First-principles data

| Crystal | Symmetry | System | Method | Remark | Result |
|---|---|---|---|---|---|
| Cu | Fm-3m | Ru-F pair (Ru on Cu's site and F on Cu's site), 108-site supercell | PBEsol on rescaled r2SCAN geometries | not checked against measurements; only an order of magnitude, with no vibrational entropy | equilibrium log₁₀[c_pair/(c_1 c_2)] in dilute solution at 100 °C (c_1 and c_2 for unpaired atoms, all concentrations per host atom) 0.7; equilibrium log₁₀[c_pair/(c_1 c_2)] in dilute solution at 400 °C (c_1 and c_2 for unpaired atoms, all concentrations per host atom) 0.5 |
| WOCl2 adsorbed on W(110) | - | - | optB88-vdW//rev-vdW-DF2 | the same calculation in rev-vdW-DF2 missed its lab check on binding energies; some starts fell apart, so it may be short-lived | Gibbs adsorption energy within the harmonic approximation at 200 °C and 10 Pa -3.64 eV; Gibbs adsorption energy within the harmonic approximation at 300 °C and 10 Pa -3.34 eV; Gibbs adsorption energy within the harmonic approximation at 400 °C and 10 Pa -3.05 eV |
| pair of neutral Mg and Mn atoms in vacuum | - | lowest electronic state found, spin-unrestricted | scalar-relativistic CCSD(T) | unlike r2SCAN's | difference between the numbers of majority- and minority-spin electrons at 1.1 Å 3 |
| amorphous Ta₂N (a-Ta₂N) | - | without spin | DFT-r2SCAN | not checked against measurements; a learned potential made the glass | ρ 14.87 g cm⁻³; density of states at the Fermi level 0.42 states/(eV atom) |